Simulation summary

Formula & Case & Theory & Remark & Result \\
\hline
non-crystalline InGaZnO4 formed by cooling at 3 kelvin per picosecond & O atom (bonded to 2 Ga and 1 Zn; 2.79 Å from the defect) at an O vacancy holding two H (charge 0; as two H on metals; the missing O was bonded to 1 In, 1 Ga and 2 Zn; nearest metals Ga at 1.9 Å, Zn at 2.2 Å, In at 2.4 Å, Zn at 2.5 Å and Ga at 3.5 Å) & r2SCAN & not checked against measurements; a learned potential made the glass; with the core hole its sign may differ & O 1s binding energy shift in the initial-state approximation, relative to the O mean in the pristine film 0.17 eV; initial-state O 1s core-level binding energy shift relative to the same atom in the defect-free structure 0.00 eV \\
H2O* dissociation to OH* + H* on the (110) face of the γ phase of TiAl, Al-terminated & - & rev-vdW-DF2 & not checked against measurements & surface reaction energy ΔE, each adsorbate in its own cell -1.29 eV \\
bare TiN(100) & reaction Ru(C6H6)(chd) → Ru(chd)* + C6H6* (Ru(C6H6)(chd) = (benzene)(1,3-cyclohexadiene)ruthenium) at a full inhibitor layer of butanethiol (bound by BuSH → C4H9S* + ½ H2; 5.6 per nm²), 1.78 nm² cell & optB88-vdW//r²SCAN+rVV10 & not checked against measurements; from a constrained structure, not a true saddle; its electronic state is in doubt; the inhibitors move aside, over an unknown barrier; the reference layer relaxed to a lower form & Ea from the adsorbed state 6.46 eV \\
gas-phase dissociative ionization e⁻ + TiCpH → TiH⁺ + Cp + 2 e⁻ & - & ωB97M-V//ωB97X-D3(BJ) & not checked against measurements; unsure, as CCSD(T) disagrees & thermochemical reaction threshold ΔE(0 K) 10.87 eV \\
three-coordinated Si defect (2 × Si, 1 × O neighbors) near the interface of Si(001) with a SiO2/Hf0.5Zr0.5O2 stack, SiO2 next to the Si & 0.6 Å into the Si from interface 1, the upper (001) face of Si against SiO2, total charge 0, reaction: Si• + H2 → Si-H + H & RPBE + transition-state theory with a kT/h prefactor & one path at one site in one model; the released atom ends up bonded, not free; the same calculation in HSE06 missed its lab check & log10 of the forward rate constant (s⁻¹) from the ZPE-corrected barrier at 125 °C 4.3; log10 of the forward rate constant (s⁻¹) from the ZPE-corrected barrier at 400 °C 8.0; log10(k_rev/s⁻¹) with zero-point energy correction at 125 °C 7.6; log10(k_rev/s⁻¹) with zero-point energy correction at 400 °C 10.0 \\
the aqueous cleavage of the Si-H bond of Si(GeH3)2(SiH3)-H (a cluster model of SiGe) by HF2⁻ & 3 further explicit waters, etchant at 1 mol/L, associative path & ωB97M-V/C-PCM//B3LYP-D4 & this method missed its lab check & complexation free energy at 25 °C (reactant complex minus separated reactants) 44.2 kJ/mol; ΔG_TS1 vs. isolated reactants (Si–F bond making plus 2 H transfers, T = 25 °C) 65.4 kJ/mol; ΔG(separated reactants → intermediate adduct) at 25 °C 56.1 kJ/mol; Gibbs free energy of TS2 (Si–H bond cleavage with H transfer) relative to the separated reactants at 25 °C 89.9 kJ/mol; ΔG of the product complex vs. separated reactants (25 °C) -36.1 kJ/mol \\
transition state of the gas-phase abstraction Rh(C2H4)2(acac) + H → Rh(CH3C(O)CHC(CH2)O)(C2H4)2 + H2 & doublet path; acac: acetylacetonate & ωB97X-D3(BJ) & - & distance between the C and H atoms of the bond being broken 1.32 Å; Mayer bond order of the breaking C–H bond 0.51; forming H-H bond distance 0.96 Å; MBO of the forming H–H bond 0.48 \\
slab model of the orthorhombic Pca21 ZrO2 (001) surface (free-standing, 2 cation layers) & c as polar axis, positive polar surface functionalized with OH⁻ and negative one with H⁺, areal density 1 per 27 Å² each & r²SCAN+rVV10 & not checked against measurements; it may have no barrier to the lower form; only metastable & ⟨M–O⟩ bond length of 2-coordinated O at the positive polar (P⁺) termination 1.99 Å; average Bader charge of 2-fold coordinated O on the positive polar surface -1.27 e; ⟨M–O⟩ bond length of 4-coordinated O at the positive polar (P⁺) termination 2.18 Å; average Bader charge of 4-fold coordinated O on the positive polar surface -1.36 e; average cation–OH bond length for 2-fold coordinated OH on the positive polar surface 2.27 Å; average Bader charge of OH coordinated to 2 cations on the positively polarized surface -0.71 e \\
otherwise Cl-covered Si(001)-2×1 & reaction GeH3C4H9(g) → GeH2C4H9* + H* (dissociative adsorption) at the two atoms of one dimer (bare Si and bare Si), 2.36 nm² cell & HSE06-D3(BJ)//r²SCAN+rVV10 with a ωB97M-V cluster correction & r2SCAN+rVV10 missed its lab check on barriers & activation barrier from the adsorbed state 0.40 eV; TS energy vs. separated reactants -0.77 eV; energy barrier of the reverse step 1.71 eV; maximum uphill energy along the reaction pathway, from any state to any later one 0.40 eV \\
NH2(ads) → NH(ads) + H(ads) on Al3Sc(111) with mixed Al/Sc termination & - & harmonic transition-state theory on rev-vdW-DF2 & this method missed its lab check on barriers & log10 of the forward rate coefficient in s⁻¹ at 200 °C 4.5; log10 of the forward rate coefficient in s⁻¹ at 300 °C 6.0; log10 of the forward rate coefficient in s⁻¹ at 400 °C 7.1; log10 of the backward rate constant in site⁻¹ s⁻¹ at 300 °C and unit coverages -0.2 \\
reaction BClBr2(g) → BBr2(g) + Cl(g) & - & r²SCAN-D4//ωB97X-D3(BJ) & not checked against measurements & 0 K bond dissociation energy 4.89 eV \\
clean (110) surface of W & reaction ZnEt2 → ZnEt* + Et* (dissociative adsorption), 1.13 nm² surface cell & r²SCAN+rVV10 & - & zero-point vibrational contribution to ΔE_ads in the pre-reaction state -0.02 eV; ZPE(product) − ZPE(separated reactants) -0.06 eV \\